Simulation summary

zinc-blende SiGe, under biaxial strain of -0.75% in the (001) plane by PBE -> calculated direct gap Eg,dir 1.741 eV
MoHfO5 (space group C2/m, No. 12), -1.6% uniaxial strain parallel to [100] by HSE06@PBE -> calculated direct gap Eg,dir 3.743 eV